When Cd₂Sr₂P₂Se in R-3m, No. 166 is calculated with evGW0 from r²SCAN, the minimum vertical QP gap in eigenvalue-only self-consistent GW with fixed W (evGW0) is 2.09 eV. When TiAlRbO₄ in Pna2₁, No. 33 is calculated with r²SCAN, the mass per unit volume is 3.12 g/cm3, the energy relative to the most stable decomposition products is 5 meV per atom and the E_coh is 5.97 eV/atom. Experimentally, NaNO3 (R-3c) has a bulk modulus of 26.2 GPa. We ran r²SCAN+rVV10 on nitratine (nitrate of soda) and found that its bulk modulus B is 36 GPa. We ran r²SCAN+rVV10 on AlGeTe in P-3m1, No. 164 and found that its bulk modulus B is 32 GPa. When interstitial Ag (Agᵢ) in VLi₃Se₄ in I-42m, No. 121 is calculated with r²SCAN+rVV10, the Δμ_tot of the cell upon incorporation of a single Ag atom is 1 Bohr magnetons. When MnYKO₄ in Pbcm, No. 57 is calculated with r²SCAN, the mass per unit volume is 4.63 g/cm3, the energy relative to the most stable decomposition products is 25 meV per atom and the E_coh is 5.46 eV/atom. When a neutral O vacancy defect (Va_O) in VNiKO₄ in R-3, No. 148 (O-rich) is calculated with r²SCAN+U, the formation energy is 5.27 eV. When V₃Pb₃SrTlO₁₂ in P-1, No. 2 is calculated with r²SCAN, the ΔH_f is -2.24 eV/atom. When the (0001) surface of CaCdHf2O6 in R-3 is calculated with the study of adsorption in HSE06+D4 (starting from r²SCAN's structures), the F* adsorption energy ΔE_ads (hybrid DFT, HSE06+D4) is 2.26 eV. When Fe₅La₃O₁₂ in Ia-3d, No. 230 is calculated with r²SCAN+U, the net magnetization is 0.25 μB/atom. When Sr₄Ga₆O₁₄ in R3, No. 146 is calculated with r²SCAN, the self-trapped hole (STH) binding energy is 1.59 eV and the depth of the in-gap state of the self-trapped hole is 3.17 eV. We ran r²SCAN on MgCu₂SiSe₂S₂ in C2, No. 5 and found that its ΔH_f is -0.74 eV/atom.